When an In atom (bonded to 6 O; 3.63 Å from the defect) at an O vacancy (charge +2; the missing O was bonded to 2 In and 1 Ga; nearest metals Ga at 1.9 Å, In at 2.5 Å, In at 2.8 Å, In at 3.2 Å and In at 3.6 Å) in amorphous In-Ga-O with In:Ga = 2:1 is calculated with LAK on r²SCAN geometries (remark: such values missed their lab check, which had only other elements; a learned potential made the glass; includes a lasting rearrangement of the glass), the quadrupole coupling C_Q of ¹¹⁵In is 188 MHz.